Simulation summary

Q: What does MACE-MPA-0 (machine-learned potential) give for CaAuCuSi2 [I-4m2] (remark: without LO-TO splitting)?
A: The highest phonon wavenumber at q = 0 (without LO–TO splitting) is 408 cm^-1.

Q: What does r²SCAN give for Ta5V [Cmmm] (+0.75% biaxial strain in the (010) plane) (remark: without LO-TO splitting)?
A: The highest phonon wavenumber at q = 0 (without LO–TO splitting) is 220 cm^-1.

Q: What does r²SCAN give for InNb8 [Fmmm, no. 69]?
A: The volume is 18.4 A^3/atom.

Task: estimate the HSE06 result for CHfN3Ta3 [Pm-3m, no. 221].
Answer: bulk modulus 341 GPa

Q: What does SevenNet-l3i5 (machine-learned potential) give for BiNb2Ta3 [Cmmm, no. 65] (remark: doubtful: it relaxed to a cell whose proportions differ from the given one's by over 8%)?
A: The volume is 19.3 A^3/atom.

Q: What does r2SCAN-L give for Mg3CdO2S2 [C2]?
A: The orientationally averaged effective hole mass (harmonic average) is 3.584 m0.

Q: What does PET-OMAD-S (machine-learned potential) give for IrPt3 [P4/mmm, no. 123]?
A: The volume is 14.8 A^3/atom.

Task: estimate the PET-MAD-S 1.6 (machine-learned potential) result for ordered CuGa2AsSe0.5S1.5 [C2, no. 5].
Answer: VRH shear modulus G 34.90 GPa, Young's modulus (Voigt–Reuss–Hill average) 89.61 GPa, ω_max(Γ) of the simulation cell 322.6 cm^-1, CuGa2AsSe2–CuGa2AsS2 mixing energy (I-4m2 endmembers as reference) 0.647 meV/atom, Poisson's ratio from the Hill-averaged bulk and shear moduli 0.284 and vL (polycrystal) 4.854 km/s

Q: What does PET-OMAD-S (machine-learned potential) give for B4LaZr [P6/mmm, no. 191]?
A: The bulk modulus is 218 GPa.

Q: What does HSE06 give for La4O4TeS [Cmmm] (-0.8% biaxial strain in the (100) plane)?
A: The calculated direct band gap is 3.410 eV.

Task: estimate the HSE06+D3(BJ) result for ordered In0.5Ga0.5S [R3m, no. 160] (at the lattice parameters of InGaSe2).
Answer: calculated E_gap 1.45 eV

Task: estimate the r²SCAN result for GaRh4TiZn2 [P4/mmm, no. 123].
Answer: near-Fermi-level density of states (DOS, window half-width ≈ 0.2 eV) 0.202 states/eV per atom